Computed values

Q: What does r2SCAN meta-GGA give for an O vacancy in a stack of amorphous Al2O3 between TaN(001) electrodes (2.1 Å from the electrode's outer plane at interface 2, at a site bonded to 3 Al + 1 Ta, 8.0×10¹³ per cm²) (remark: one site in one model; the defect moves or rebonds away from this site; not checked against measurements)?
A: The formation energy at the Fermi energy of the electrode, using the O2 molecule as the chemical potential reference is 4.47 eV and the ΔE_seg of O from this site to the nearer interface (negative = favourable) is -1.09 eV.

Task: estimate the DFT (PBEsol) result for W(110) with Zn on 1/4 of the lattice sites of the first layer (remark: the added element's arrangement is assumed).
Answer: work function Φ 4.78 eV

Q: What does HSE06 hybrid DFT give for a substitutional Sn impurity at the Zr site (Sn_{Zr}) in monoclinic zirconia (most favourable atomic arrangement for each defect charge) (remark: not checked against measurements)?
A: The defect relaxation volume for q = 0 is -0.1 Å³, the slope of the defect formation energy versus biaxial strain in the (001) plane (tensile positive) for charge state 0 is 42 meV/% and the dE_f/dε (uniaxial stress ∥ [100], tensile ε > 0, q = 0) is 4 meV/%.

Q: What does HSE06 hybrid DFT give for an O vacancy holding one H (charge 0; as H on metal; the missing O was bonded to 1 In, 1 Ga and 2 Zn; nearest metals Ga at 1.6 Å, Zn at 1.9 Å, In at 2.6 Å, Zn at 2.6 Å and Zn at 3.6 Å) in amorphous phase of In-Ga-Zn-O with 1:3:2 cation stoichiometry (remark: not checked against measurements; a learned potential made the glass; it may ionize in a larger cell)?
A: The E_q − ½(E_(q−1) + E_(q+1)) (> 0: charge state q never stable) is 0.42 eV.

Task: estimate the HSE06 on r2SCAN geometries result for an H atom (of a hydroxyl; nearest O at 0.998 and 1.76 Å; its O has Ga at 1.94 Å (which has 4 O), Zn at 2.05 Å (4 O), Zn at 2.21 Å (5 O)) at interstitial H (charge +1; as a hydroxyl; nearest metals Ga at 2.4 Å, Zn at 2.5 Å, Zn at 2.6 Å, Zn at 2.8 Å and Ga at 2.9 Å) in amorphous phase of In-Ga-Zn-O with 1:1:2 cation stoichiometry (remark: such values missed their lab check, which had only other elements; a learned potential made the glass).
Answer: quadrupolar coupling C_Q(²H) 0.199 MHz and η (EFG) 0.03

Task: estimate the LAK on r2SCAN geometries result for a Ga atom (bonded to 4 O at 1.79 to 1.88 Å) in amorphous phase of In-Ga-Zn-O with 2:2:1 cation stoichiometry (quenched, defect-free, sample ID 4) (remark: such values missed their lab check; a learned potential made the glass; the sign means little, as η is near 1).
Answer: quadrupole interaction constant C_Q of the ⁷¹Ga nucleus -16.6 MHz

Task: estimate the a collision-limit estimate on ωB97M(2)//PBE0-D3(BJ) result for the gas-phase reaction SnH3Br → SnH3 + Br (remark: not checked against measurements).
Answer: log10 of an upper bound on the high-pressure rate constant in s⁻¹ at 200 °C -20.6, log10 of an upper bound on the high-pressure rate constant in s⁻¹ at 300 °C -14.2 and log10 of an upper bound on the high-pressure rate constant in s⁻¹ at 400 °C -9.7

Q: What does ωB97M-V//ωB97X-D3(BJ) give for the AsF⁺ + O dissociation pathway of isolated AsOF⁺ (remark: not checked against measurements)?
A: The ΔE of dissociation at 0 K is 3.46 eV.